| compound | space group | method | remark | magnetic moment per atom [Bohr magnetons per atom] |
|---|---|---|---|---|
| nickel gold silicide (Ni₄Au₂Si₇) | C2/m | r²SCAN+rVV10 | - | 0.00 |
| Na2U2O7 | C2/m | r2SCAN | - | 0.00 |
| Suzuki-type CdCl₈Na₆ | - | r²SCAN+rVV10 | - | 0.00 |
| Nb12GaAl3 | Pmmm | r2SCAN | - | 0.00 |
| Ho₂O₂Se | P3̄m1 | r²SCAN+rVV10 | 4f moments left out | 0.00 |
| Ag3B5O9 | P212121 | r2SCAN | - | 0.00 |
| Ga₂SSi | P4̄m2 | r2SCAN | - | 0.00 |
| pyrochlore Cd₂Ir₂O₇ | - | r2SCAN | the magnetic order is undecided | 0.08 |
| strontium magnesium oxide (SrMg₂O₃) | Immm | HSE06 | - | 0.00 |
| intermetallic Gd₂OsAg | Fm3̄m | r2SCAN | - | 3.62 |
| Sc2SiS | Cmcm | r2SCAN | - | 0.00 |
| scandium zinc oxide (Sc₃ZnO) | Pm3̄m | r2SCAN | - | 0.00 |
| Ti7Rh | Immm | r2SCAN | - | 0.00 |
| intermetallic MgNiIn | P6₃/mmc | r2SCAN | - | 0.00 |
| CClCs₃O₃ | Pnma | r²SCAN+rVV10 | - | 0.00 |
| titanium germanide (Ti₆Ge₅) | Ibam | r²SCAN+rVV10 | - | 0.00 |
| Ba4Mo3O10 | P21 | r2SCAN | - | 0.00 |
| intermetallic Ca₃Cu₂Al₇ | R3̄m | r2SCAN | - | 0.00 |
| AsSc₃Te₂ | C2/m | r²SCAN+rVV10 | - | 0.00 |
| intermetallic BaNi₂Cu₃ | Cmcm | r2SCAN | - | 0.00 |
| intermetallic Sc₃Ir₄Zn | P4/mmm | r2SCAN | - | 0.00 |
| ScPd7Ge2 | I4/mmm | r2SCAN | - | 0.00 |
| GdFeO3-type O₃TbV | - | r²SCAN+rVV10 | 4f moments left out | 0.00 |
| Sr4Ag3In | Pmm2 | r2SCAN | - | 0.00 |